DFT results

DFT (r2SCAN) predicts that MnRuSn (Cmcm, orthorhombic) has a maximum local moment m_max of 3.83 μB, a μ0M of 0.00 T, a magnitude of the spin polarization at the Fermi level of 0.00 % and a ferromagnetic stabilization energy relative to the lowest competing magnetic order of -53 meV per magnetic atom.
hybrid DFT (HSE06) gives HgBeTe2 (Pna21, orthorhombic) (carriers: both) a min[E_CB2(k) − E_CB1(k)] for k near the CBM (HSE06) of 0.08 eV, a smallest vertical energy difference, up to 5 eV, between the electron band and the next band near the conduction band edge in HSE06 of 0.08 eV, a smallest eigenvalue of the HSE06 hole effective mass tensor of 0.33 m0, a maximum effective mass of holes over all directions with the HSE06 hybrid functional of 0.94 m0, a m*_DOS,h (HSE06) of 0.41 m0 and an assured DOS mass md* for holes from HSE06 of 0.41 m0.
DFT (r2SCAN) gives Sc2CuN (P4/nmm, tetragonal) (remark: the magnetic order is undecided) a magnetic moment of 0.06 Bohr magnetons per atom.
DFT (r2SCAN) predicts that zinc-blende BAs has a formation enthalpy of -0.10 eV atom⁻¹.